Task: estimate the r2SCAN result for Ba2Mg4In3Ga in P-4m2.
Answer: Ba-5d N(EF) per eV per Ba atom 0.75, In-5s N(EF) per eV per In atom 0.036, In-5p N(EF) per eV per In atom 0.95, Ga-4s N(EF) per eV per Ga atom 0.062 and Ga-4p N(EF) per eV per Ga atom 0.69

Q: What does HSE06 give for Ag2Cr2S6Sn in No. 12?
A: The theoretical E_gap is 2.43 eV.

Task: estimate the r2SCAN result for C3In3Nb2Sc4 in No. 15.
Answer: avg. Bader charge (Sc) 1.59 e, avg. Bader charge (Nb) 1.26 e, avg. Bader charge (In) -0.89 e and avg. Bader charge (C) -2.07 e

Q: What does r2SCAN give for BCrV in No. 63?
A: The reflection dip wavelength λ_dip is 400 nm and the reflectivity at the bottom of the spectral dip is 54 %.

Task: estimate the r2SCAN result for Y2TaCo2 in Immm (remark: metallic, and in good metals electrons carry most of the heat).
Answer: Pugh's ratio B/G 3.17, vl 4.11 km s⁻¹, shear-wave speed cs 1.94 km s⁻¹, mean sound velocity vm 2.18 km s⁻¹, Debye temp. 242 K and amorphous limit of the lattice thermal conductivity 0.62 W/(m·K)

Task: estimate the r2SCAN result for LiNaNb2Se4 in No. 164.
Answer: VB1–VB2 splitting 0.52 eV

Q: What does r2SCAN give for Ru2TaYb in No. 123?
A: The ε′(633 nm) is 9.0 and the imaginary part of the dielectric function at 633 nm is 26.

Q: What does r2SCAN+U give for FFeNaO4P in No. 60?
A: The formation energy is -2.39 eV per atom.

Task: estimate the r2SCAN result for Ga2NiSr2 in No. 12.
Answer: per-atom electron population of the occupied Ni(3d) states 9.0, band center ε_3d − EF of occupied Ni states -1.64 eV, per-atom electron population of the occupied Ga(4s) states 1.5, band center ε_4s − EF of occupied Ga states -5.98 eV, per-atom electron population of the occupied Ga(4p) states 2.7 and band center ε_4p − EF of occupied Ga states -1.73 eV

Task: estimate the r2SCAN+rVV10 shifted to the HSE06 gap result for Cl6CsHgRh in No. 149.
Answer: direct optical absorption onset E_onset at 1 μm⁻¹ 3.67 eV, theoretical absorption threshold measured from the band-gap energy 0.04 eV, direct optical absorption onset E_onset at 10 μm⁻¹ 4.55 eV, direct optical absorption coefficient α at λ = 589 nm 0.00 per μm and limiting efficiency of a 0.5-micrometre-thick solar cell based on the direct absorption spectrum 0.7 %

Task: estimate the r2SCAN+U result for F6K2MoTl in No. 14.
Answer: E_above_hull 10 meV/atom, density 4.48 g/cc and formation enthalpy with spin-orbit coupling -2.739 eV per atom

Q: What does HSE06 give for B2O6SnTi in No. 148?
A: The theoretical E_gap is 3.17 eV.